First-principles data

isolated neutral P–Pt atom pair, lowest electronic state found, relative to the separate atoms by scalar-relativistic ωB97M-V (remark: not checked against measurements) -> V(r = 0.25 Å) 10812.6 eV, V(r = 0.3 Å) 6913.0 eV, V(r = 0.35 Å) 4644.1 eV, V(r = 0.4 Å) 3226.9 eV, V(r = 0.45 Å) 2287.0 eV, V(r = 0.5 Å) 1650.8 eV
Al12Re (space group Im-3), r2SCAN structure by LAK + Boltzmann transport with a constant relaxation time (remark: the same calculation in r2SCAN missed its lab check on Hall coefficients for a constant mean free path) -> ordinary low-field Hall coefficient R_H at 295 K (negative for electrons) 8.51 ×10⁻¹⁰ m³/C
monoclinic HfO2, selenium dopant on an oxygen site (SeO), on the O site with 4 Hf neighbours at a mean 2.20 Å, net spin 1 μB at charge +5 and 0 μB at charge +4 by DD-r2SCAN (remark: it has rearranged away from the named sites; one charge is never the lowest (negative U); an unsure charge correction; the host itself traps this carrier about as well) -> (5+/4+) charge transition level above the VBM 0.43 eV, (5+/4+) charge transition level below the CBM 6.15 eV
Ga dangling bond with two As and one O back-bond near the Al2O3/Ga-terminated GaAs(001) interface, 0.8 Å into the GaAs from interface 1, the upper cation-terminated (001) face of GaAs against Al2O3, total charge 0, reaction: Ga-H → bare Ga + H in a nearby bond by RPBE (remark: one path at one site in one model; the bonds that change differ from those named; not checked against measurements) -> reaction energy, ΔE 1.33 eV
a-InGaZnO4 (low density, 5.53 g/cc), O atom (bonded to 1 Ga and 2 Zn; 3.06 Å from the defect) at an O vacancy (charge 0; the missing O was bonded to 1 In, 1 Ga and 1 Zn; nearest metals Zn at 1.4 Å, Ga at 1.7 Å, In at 1.9 Å, Zn at 2.8 Å and Zn at 3.4 Å) by r2SCAN (remark: such values missed their lab check; a learned potential made the glass) -> ¹⁷O quadrupole coupling constant (C_Q) 4.63 MHz, quadrupolar asymmetry 0.54
a single Ru adatom on Co(0001) with W in a quarter of its top layer by RPBE (remark: the same calculation in r2SCAN+rVV10 missed its lab check on metal adatoms; functionals disagree on its spin; the added element's arrangement is assumed) -> adsorption energy referenced to the isolated gas-phase atom (negative if bound) -4.726 eV
thermal ALD of CoSi2 on Si-terminated CoSi2(111) from Co2(CO)8, then SiH3Cl, doses: 10 Pa for 2 s then 100 Pa for 10 s, with 5 s purges by a mean-field microkinetic model on optB88-vdW//rev-vdW-DF2 (worse than guessing on published processes) (remark: this model missed its lab check; growth from the precursor alone may be false; the model has no sink for the precursor's carbon, so any that stays limits growth; some by-products' volatility is assumed; unlimited, CVD-like growth from an endless supply of gas, with solid C favoured) -> net per-cycle Co growth at 400 °C 14 atoms/nm², net per-cycle Si growth at 400 °C 28 atoms/nm²
amorphous In-Ga oxide (In:Ga = 1:2), In atom (with a share of the trapped electrons; neighbours O at 2.32, 2.33, 2.38, 2.43 and 2.61 Å; nearest metal In at 3.11 Å; 3.54 Å from the defect) at interstitial H (charge -1; as a hydroxyl; nearest metals Ga at 2.5 Å, In at 2.6 Å, Ga at 2.7 Å, In at 2.7 Å and In at 3.5 Å) by HSE06 on r2SCAN geometries (remark: such values missed their lab check, which had only other elements; a learned potential made the glass; metals trap two of the electrons, and in HSE06 such forms are almost never as stable as charge +1; includes a lasting rearrangement of the glass; the sign means little, as η is near 1) -> quadrupole coupling constant C_Q of ¹¹⁵In -230 MHz, quadrupolar asymmetry 0.92
wurtzite BeO (space group P63mc), N on O's site, charge -1, no free-carrier scattering, 1e20 defects/cm³, 300 K, relaxation-time approximation by HSE06 (partly with r2SCAN force constants) + T-matrix and Boltzmann transport (remark: the same calculation in r2SCAN missed its lab check on dopants that give free carriers; the defect's scattering is probably a little low; the change in the bonds probably reaches beyond the atoms calculated) -> ν at 50% cumulative κ_L 10 THz, phonon mean free path at 50% cumulative thermal conductivity 82 nm
wurtzite AlN with Sc on 41.7% of the cation sites, with the dopants confined to every second basal plane, stress-free, Al28Sc20N48 cell, uniform polarization reversal through the layered hexagonal structure by PBEsol (remark: the same calculation in r2SCAN+rVV10 missed its lab check; real films switch at far lower fields) -> intrinsic coercive field from the maximum slope of the switching path, forward 9.4 MV/cm, theoretical intrinsic coercivity from the steepest slope of the polarization-reversal path, backward 9.4 MV/cm
amorphous phase of In-Ga-Zn-O with 1:1:4 cation stoichiometry, O atom (bonded to 1 In and 3 Zn; 2.93 Å from the defect) at an O vacancy holding one H (charge +1; as H on metal; the missing O was bonded to 1 In, 1 Ga and 1 Zn; nearest metals In at 1.8 Å, Zn at 2.5 Å, Ga at 2.6 Å, In at 3.2 Å and Zn at 3.4 Å) by r2SCAN (remark: not checked against measurements; a learned potential made the glass; without the cell's charged background, about 0.2 eV higher per unit of positive charge; with the core hole its sign may differ) -> initial-state O 1s core-level binding energy shift relative to the O average in the defect-free film -0.06 eV, initial-state oxygen 1s core-electron binding energy minus that of the same atom without the defect -0.06 eV
O vacancy with added 2 H near the interface of SiO2 on the polar faces of 4H-SiC, 0.9 Å into the amorphous SiO2 from interface 1, the Si face, (0001), of 4H-SiC against SiO2 by HSE06 (remark: one site in one model; one charge is only metastable; the passivant doesn't stay bonded at the defect; this method missed its lab check) -> E_t − E_v (+4/+2), 4H-SiC -0.48 eV, E_t − E_v (+3/+2), 4H-SiC -1.39 eV
beta-N4Si3, scandium dopant on a silicon site (ScSi), net spin 1 μB at charge 0 and 0 μB at charge -1 by HSE06 (remark: such energies were too low in their lab check) -> E_em^vert (e⁻ capture, initial q = 0) 4.35 eV, vertical photoionisation energy for hole release from charge state 0 1.42 eV
sapphire (Al2O3), chromium dopant on an aluminum site (CrAl), net spin 4 μB at charge -1 and 5 μB at charge -2 by r2SCAN (remark: from an extrapolated curve; such barriers missed their lab check, and real ones can be far lower) -> classical thermal barrier for electron capture from the 1D configuration-coordinate model, starting charge state -1 0.36 eV, Marcus electron-capture barrier, q = -1 0.34 eV
reactant complex of the gas-phase reaction Al(CH3CH(CH3)O)(CH3)2 + SiH3OH → Al(OSiH3)(CH3)2 + CH3CH(CH3)OH, singlet; second reactant: a molecular model of a lone silanol, in its smallest model; surface modeled: silica by PBE0-D3(BJ)//ωB97X-D3(BJ) (remark: not checked against measurements) -> ΔH_298 with respect to the isolated reactants -72.3 kJ mol⁻¹
one Rh atom on free-standing pristine monolayer GaS, at its deepest site by r2SCAN+rVV10 -> distance from the sheet's mid-plane 0.00 Å, Bader charge of Rh -0.56 e, Hirshfeld magnetic moment of Rh 0.38 μB, M_tot 1 μB, r_min(Rh–Ga) 2.48 Å, r_min(Rh–S) 2.49 Å
gas-phase reaction SiBr3CH3 → SiBr2CH3 + Br by PBE0-D3(BJ) (remark: not checked against measurements) -> ΔH_298K of reaction 374.8 kJ mol⁻¹, ΔS_reaction (T = 298 K, P = 1 bar) 150 J/(mol K)
dissociation of adsorbed Mo(CH2CHCH2) into Mo* and CH2CHCH2* on Mo(321) by harmonic transition-state theory on rev-vdW-DF2 (remark: this method missed its lab check on barriers; the barrier may be too low, as DFT didn't follow the whole path) -> log10(k_1/s⁻¹), forward step, T = 200 °C 6.7, log10(k_1/s⁻¹), forward step, T = 300 °C 7.8, log10(k_1/s⁻¹), forward step, T = 400 °C 8.6, log10(k_rev/s⁻¹) at 300 °C, per site at unit coverages 7.3
substrate-free ZrO2 film 8 cation layers thick, cut parallel to the (101) plane of the non-polar Pbcn crystal, indexed on a 5.0 × 5.6 × 5.2 Å cell, with 2 H2O taken up on each face per 41 Å² cell by r2SCAN+rVV10 (remark: not checked against measurements; the Pbcn crystal isn't quite a minimum; it may have no barrier to the lower form; only metastable) -> mean surface M–(μ_3-OH) distance 2.31 Å, average Bader charge of surface OH bonded to 3 cations -0.70 e
Si(110), with one H on each top Si atom, C atom (in C2H5; bonded to 3 H and C) of reacted C2H4 (turned into C2H5 (with H from the slab, on Si)), coverage 0.80 per nm² by PBEsol ΔSCF on r2SCAN+rVV10 geometries (remark: not checked against measurements; other products may be lower) -> BE(C 1s) − BE(C 1s, C bonded to 2 H and C in C2H4 gas) -1.51 eV
gas-phase dissociation GeMe2Et⁻ → GeMeEt + CH3⁻ by ωB97M-V//ωB97X-D3(BJ) (remark: not checked against measurements) -> ΔE of dissociation at 0 K 3.22 eV
abstraction reaction SiH3CH3 + OH → SiH2CH3 + H2O in the gas phase by r2SCAN-D4//ωB97X-D3(BJ) -> 298 K reaction enthalpy -107.9 kJ mol⁻¹
near-interfacial V_O defect containing 2 added H atoms, a-HfO2 on a-InGa3Zn2O8, 1.4 Å into the amorphous InGa3Zn2O8 from interface 1 by HSE06 (remark: one site in one model) -> net spin magnetic moment in charge state +1 1 μB, largest atomic Hirshfeld spin population, on In, charge state +1 0.22 μB
one H atom captured by and sitting in an O vacancy of amorphous Ga2O3 by HISS (remark: a learned potential made the glass; not checked against measurements; leaves out levels buried in the valence band) -> scatter (standard deviation) over sites of the occupied Kohn-Sham defect level, q = -1 0.60 eV